DFT results

[rev-vdW-DF2] unmodified platinum (111), ordered monolayer of the carboxylic acid C5H10O2 (R-COOH → RCOO* + ½ H2, R = butyl), 3.75 × 10¹⁴ molecules/cm², 1 per cell (remark: not checked against measurements): reaction energy per molecule (from the uncoated surface and the gas, negative if favourable) = -0.57 eV, reaction energy per area (from the uncoated surface and the gas, negative if favourable) = -2.1 eV/nm², work function of the uncoated surface = 5.99 eV
[optB88-vdW on rev-vdW-DF2 geometries] bare tetragonal SrTiO3(001), TiO2-ended, ordered monolayer of the phosphonic acid C18H39O3P (R-PO(OH)2 → RPO3H* + H*, R = octadecyl, H* on a surface anion), 4.95 × 10¹⁴ molecules/cm², 3 per cell (remark: not checked against measurements): reaction energy per molecule (from the uncoated surface and the gas, negative if favourable) = -4.63 eV
[BEEF-vdW on rev-vdW-DF2 geometries] hydroxylated rutile SnO2(110), with 4.7 terminal OH and 4.7 bridging OH per nm², ordered monolayer of the aminosilane C14H16F17NSi (O-H* + R-SiMe2(NMe2) → O-SiMe2R* + HNMe2, R = 1H,1H,2H,2H-perfluorodecyl), 2.33 molecules per nm², 1 per cell (remark: not checked against measurements; sensitive to the slab's thickness): reaction energy per molecule (from the uncoated surface and the gas, negative if favourable) = -1.37 eV
[optB88-vdW on rev-vdW-DF2 geometries] unmodified rhodium (111), ordered monolayer of the phosphonic acid C11H23O3P (R-PO(OH)2 → RPO3H* + ½ H2, R = undec-10-enyl), 3.22 × 10¹⁴ molecules/cm², 1 per cell (remark: not checked against measurements): reaction energy per molecule (from the uncoated surface and the gas, negative if favourable) = -2.73 eV
[BEEF-vdW on rev-vdW-DF2 geometries] α-Al2O3(1-102), hydroxylated with 4.1 singly coordinated (terminal) OH and 4.1 bridging OH per nm², ordered monolayer of the aminosilane C10H17NSi (O-H* + R-SiMe2(NMe2) → O-SiMe2R* + HNMe2, R = phenyl), 2.05 × 10¹⁴ molecules/cm², 1 per cell (remark: not checked against measurements): reaction energy per molecule (from the uncoated surface and the gas, negative if favourable) = -0.91 eV
[BEEF-vdW on rev-vdW-DF2 geometries] unmodified TiC (100) surface, ordered monolayer of the carboxylic acid C9H18O2 (R-COOH → RCOO* + ½ H2, R = octyl), 5.36 × 10¹⁴ molecules/cm², 1 per cell (remark: not checked against measurements): reaction energy per molecule (from the uncoated surface and the gas, negative if favourable) = -1.12 eV, work function of the uncoated surface = 4.64 eV
[optB88-vdW on rev-vdW-DF2 geometries] bare Cu(100), ordered monolayer of the thiol C6HF5S (R-SH → RS* + ½ H2, R = pentafluorophenyl), 3.94 molecules per nm², 2 per cell (remark: not checked against measurements; without the metal adatoms that real thiolates bind): reaction energy per molecule (from the uncoated surface and the gas, negative if favourable) = -1.93 eV
[BEEF-vdW on rev-vdW-DF2 geometries] unmodified TiN (100) surface, ordered monolayer of the phosphonic acid C11H25O4P (R-PO(OH)2 → RPO3H* + ½ H2, R = 11-hydroxyundecyl), 3.2 × 10¹⁴ molecules/cm², 2 per cell (remark: not checked against measurements): reaction energy per molecule (from the uncoated surface and the gas, negative if favourable) = -3.34 eV, work function of the uncoated surface = 3.14 eV
[rev-vdW-DF2] unpassivated (010) face of β-Ga2O3, ordered monolayer of the amine C10H6F17N (R-NH2 → RNH2*, R = 1H,1H,2H,2H-perfluorodecyl), 2.91 × 10¹⁴ molecules/cm², 2 per cell (remark: not checked against measurements; the uncoated surface has a lower, rebuilt form): reaction energy per molecule (from the uncoated surface and the gas, negative if favourable) = -2.37 eV, reaction energy per area (from the uncoated surface and the gas, negative if favourable) = -6.9 eV/nm²
[BEEF-vdW on rev-vdW-DF2 geometries] unmodified palladium (111), ordered monolayer of the phosphonic acid C10H6F17O3P (R-PO(OH)2 → RPO3H* + ½ H2, R = 1H,1H,2H,2H-perfluorodecyl), 3.05 × 10¹⁴ molecules/cm², 1 per cell (remark: not checked against measurements; r2SCAN+rVV10's magnetism here may be an artefact): reaction energy per molecule (from the uncoated surface and the gas, negative if favourable) = -1.24 eV, work function of the uncoated surface = 5.48 eV
[BEEF-vdW on rev-vdW-DF2 geometries] unmodified RuAl (110) surface, ordered monolayer of the alkyne C14H26 (R-C≡CH → RCC* + ½ H2, R = dodecyl), 3.19 × 10¹⁴ molecules/cm², 2 per cell (remark: not checked against measurements; r2SCAN+rVV10's magnetism here may be an artefact): reaction energy per molecule (from the uncoated surface and the gas, negative if favourable) = -2.34 eV, work function of the uncoated surface = 4.91 eV
[BEEF-vdW on rev-vdW-DF2 geometries] adsorbate-free wurtzite-structure ZnO(10-10), ordered monolayer of the thiol C6HF5S (R-SH → RS* + H*, R = pentafluorophenyl, H* on a surface anion), 2.98 × 10¹⁴ molecules/cm², 1 per cell (remark: not checked against measurements): reaction energy per molecule (from the uncoated surface and the gas, negative if favourable) = -2.09 eV
[BEEF-vdW on rev-vdW-DF2 geometries] bare θ-TaN(0001), ending in Ta, ordered monolayer of the thiol C12H26S (R-SH → RS* + ½ H2, R = dodecyl), 5.38 molecules per nm², 2 per cell (remark: not checked against measurements; the uncoated surface has a lower, rebuilt form): reaction energy per molecule (from the uncoated surface and the gas, negative if favourable) = -2.90 eV
[r²SCAN+rVV10 on rev-vdW-DF2 geometries] bare CoSi2(111), ending in a Si-Co-Si trilayer, ordered monolayer of the carboxylic acid C19H38O2 (R-COOH → RCOO* + ½ H2, R = octadecyl), 5.47 × 10¹⁴ molecules/cm², 2 per cell (remark: not checked against measurements): reaction energy per molecule (from the uncoated surface and the gas, negative if favourable) = -1.64 eV, work function of the uncoated surface = 5.33 eV
[r²SCAN+rVV10 on rev-vdW-DF2 geometries] bare tetragonal W2N(001), of the β-Mo2N type, ordered monolayer of the thiol C8H18S (R-SH → RS* + ½ H2, R = octyl), 5.46 × 10¹⁴ molecules/cm², 1 per cell (remark: not checked against measurements; the uncoated surface has a lower, rebuilt form): reaction energy per molecule (from the uncoated surface and the gas, negative if favourable) = -3.01 eV
[r²SCAN+rVV10 on rev-vdW-DF2 geometries] bare Ta(110), ordered monolayer of the thiol C7H8S (R-SH → RS* + ½ H2, R = benzyl), 3.72 molecules per nm², 2 per cell (remark: not checked against measurements; a ring has leant over, and binds through its carbons): reaction energy per molecule (from the uncoated surface and the gas, negative if favourable) = -3.91 eV